First-principles data

We ran r2SCAN meta-GGA on hexagonal Hf₃AsSe₃ (P6₃/m, No. 176) and found that its rms electron velocity at the Fermi level is 2.66 10⁵ m/s and its anisotropy ratio of the plasma frequency (max/min) is 1.79.
We ran r2SCAN meta-GGA on Pd2InSb (Fm-3m) and found that its rms electron velocity at the Fermi level is 7.39 10⁵ m/s.
When KY3Zn4Te2 (R-3m) is calculated with r2SCAN meta-GGA, the rms electron velocity at the Fermi level is 3.69 10⁵ m/s and the ωp,mid/ωp,min is 6.0.
We ran r2SCAN meta-GGA on hexagonal Pd₃KB (P6/mmm, No. 191) and found that its rms electron velocity at the Fermi level is 7.36 10⁵ m/s and its ωp,mid/ωp,min is 1.0.